We ran MACE-MPA-0+D3(BJ) (machine-learned potential) on NaBO2 (C2/c) (at the lattice parameters of AgBO2) and found that its lowest optical phonon at the zone centre (negative if imaginary) is 40.88 cm⁻¹.
When SnO2 (Pbca) is calculated with r2SCAN, the lowest optical phonon at the zone centre (negative if imaginary) is 94.31 cm⁻¹.
When ordered W0.8Mo0.2N (P-6m2) is calculated with PBEsol, the lowest optical phonon at the zone centre (negative if imaginary) is 51.66 cm⁻¹.
When TiLa2BaO6 (C2/m) is calculated with PBEsol, the lowest optical phonon at the zone centre (negative if imaginary) is -77.59 cm⁻¹, the mean electronic relative permittivity is 5.247 and the long-wavelength refractive index (mean over directions) is 2.291.